First-principles data

antipolar orthorhombic Pbca ZrO<sub>2</sub> with cation fractions of 3.12% strontium and 3.12% tungsten (zero stress, one Zr<sub>30</sub>SrWO<sub>64</sub> special quasirandom structure (SQS)) was studied in r2SCAN+rVV10 (remark: not checked against measurements), where its calculated band gap (counting any defect levels) equals 2.86 eV. The band of the C-C stretch of CH bonded to two C and W (mixed with the bend of CH bonded to two C and three W; the lower in wavenumber of 2 such; 2 modes per cell) at the reacting site after the step RuCp2 → Ru(C5H5)* + C5H5* on bare W(110) (1.1 nm² cell) was studied in DFT-PBEsol (remark: not checked against measurements; the product may have lower forms), where its infrared intensity (per cell, field normal to the surface) equals 1.7 km/mol. An F atom (bonded to Mo; F-Mo 1.82 Å; one of 4 alike) of intact adsorbed MoF6 on fluorinated (-111) face of monoclinic-phase HfO<sub>2</sub> carrying 18.3 fluorine atoms per square nanometer (coverage = 0.76/nm2) was studied in r2SCAN ΔSCF on r2SCAN+rVV10 geometries (remark: not checked against measurements; the surface is metastable, as it has a lower form; a bond of the surface opens), where its initial-state part of the F 1s shift (relative to F bonded to Mo in gaseous MoF6) equals 1.12 eV. An O atom (bonded to 2 In and 2 Zn; 3.36 Å from the defect) (the higher in coupling of 2 such) at an O vacancy (charge +2; the missing O was bonded to 2 In and 2 Zn; nearest metals Zn at 2.3 Å, Zn at 2.3 Å, In at 2.7 Å, In at 3.0 Å and Zn at 3.0 Å) in amorphous In-Zn-O with In:Zn = 1:2 was studied in DFT (r2SCAN) (remark: such values missed their lab check; a learned potential made the glass), where its quadrupole coupling C_Q of ¹⁷O equals 2.05 MHz and its field-gradient asymmetry η equals 0.88. Within harmonic transition-state theory on r2SCAN+rVV10//rev-vdW-DF2, the reaction SiH4* + F* → SiH3* + HF* on Si-terminated IrSi(011) (axes b < a < c) precovered with 5.1 F per nm² (cell cross-section 1.57 nm^2) (remark: the same calculation in rev-vdW-DF2 missed its lab check on clean surfaces' barriers; the barrier may be too high, as the path starts above the reactants' lowest state; DFT didn't follow the whole path) is found to have a log10 of the backward rate constant in s⁻¹ (300 °C, per site at unit coverages) of -6.9. Cu migration by the vacancy mechanism in OsAl [Pm-3m] (on Os's site, paired with a vacancy of Os, rich limits set by the pure elements or spontaneous vacancies, ignoring other compounds) was studied in RPBE on r2SCAN geometries (remark: the same calculation in r2SCAN missed its lab check; an upper bound; diffusion in real samples may be far faster), where its activation energy of diffusion with equilibrium vacancies (Os-rich) equals 3.90 eV and its activation energy of diffusion with equilibrium vacancies (Al-rich) equals 3.17 eV. Within G0W0@ωB97X-D3(BJ)//ωB97X-D3(BJ), gaseous TiCl3(hfac) (name: trichloro(hexafluoroacetylacetonato)titanium) (remark: not checked against measurements) is found to have a binding energy of occupied level 19 (counted from the highest, with levels of like energy grouped) of 18.4 eV, a binding energy of occupied level 20 (counted from the highest, with levels of like energy grouped) of 19.4 eV, a binding energy of occupied level 21 (counted from the highest, with levels of like energy grouped) of 19.5 eV, a binding energy of occupied level 22 (counted from the highest, with levels of like energy grouped) of 21.1 eV, a binding energy of occupied level 23 (counted from the highest, with levels of like energy grouped) of 21.9 eV and a binding energy of occupied level 24 (counted from the highest, with levels of like energy grouped) of 22.8 eV. Within hybrid DFT (HSE06), interstitial Ag in 4H-silicon carbide [P6<sub>3</sub>mc] (4H polytype, charge 0, spin 1/2, about Cs symmetry, nucleus: C with 3 Si at 1.77 to 1.85 Å and 1 Ag at 2.00 Å, 3.34 Å from the atom with the most spin) (remark: this charge is never the stable one) is found to have an isotropic ¹³C hyperfine coupling a of 6.85 MHz, an axial ¹³C hyperfine coupling b (A∥ = a + 2b) of 5.90 MHz, a net spin on the atom (in its Voronoi cell) of 0.054 electrons, a net s spin on the atom (in its PAW sphere) of 0.002 electrons and a net p spin on the atom (in its PAW sphere) of 0.032 electrons. Within r2SCAN on r2SCAN+rVV10 geometries, a C atom (in C12H30HfN3; bonded to 3 H and C; one of 6 alike) of reacted Hf(NEt2)4 (split into C12H30HfN3 (on O) and C4H10N (on Mo)) on Mo(110)-(2×1) with 0.5 ML of O in threefold hollow sites (coverage = 0.55/nm2) (remark: other products may be lower) is found to have a Bader charge of C (ground state) of 0.07 e, a Bader charge of C (with the core hole, counting its charge) of -1.09 e, an adsorbate's gain of Bader electrons with the core hole (which overstates the charge transfer) of 0.36 and a range of the initial-state C 1s shifts over the like atoms (highest less lowest) of 0.66 eV. One HF molecule in amorphous SiOₓ with x = 1.75 (modelled as Si40O70) (at one cell's bottleneck, in a ring of 8 Si and 7 O atoms, centred 2.48 Å from the nearest atom of the undisturbed glass, closest contact H to O 1.66 Å) was studied in PBE0-D3(BJ) on r2SCAN+rVV10 geometries (remark: not checked against measurements; the glass is a bond-switching model), where its barrier to permeation (highest point of the easiest path through the glass, relative to the free gas) equals -0.12 eV and its barrier to diffusion (highest point of the easiest path through the glass, relative to the lowest site) equals 0.27 eV. Within HSE06 on r2SCAN+rVV10 geometries, polar orthorhombic (Pca21) ZrO2 with Ga on 3.12% of the cation sites and V on 3.12% of the cation sites (stress-free, one quasi-random Zr30GaVO64 cell, uniform polarization reversal with oxygen crossing the cation planes, through Pbcm) (remark: not checked against measurements) is found to have a switching barrier of 163.1 meV per formula unit. Si-rich a-SiN:H (13% H) containing one added Co atom (charge q = +3, E<sub>F</sub> − E<sub>VBM</sub> = E<sub>g</sub>/2, mean of the per-cell minimum-energy sites) was studied in DFT (r2SCAN) (remark: not checked against measurements; the glass is a bond-switching model; charge or spin leaves the guest in some cells; an electronic state is unsure), where its solution energy (against bulk Co) equals 4.96 eV and its solution energy (against a free Co atom) equals 0.33 eV.